According to r²SCAN, PtPd4Zn5 (P4/mmm) has a formation energy from the elements of -0.59 eV/atom.
At the LDA level, Ta2S5 (C2/c) (remark: doubtful: it includes the strain energy of another functional's geometry) shows a formation energy from the elements of -1.02 eV/atom.
According to PBEsol, Au6Si (P4/mmm) has a formation energy from the elements of -0.03 eV/atom.
At the r²SCAN level, Mg4Ir8Al3Si (Pm-3m) shows a formation energy from the elements of -0.75 eV/atom.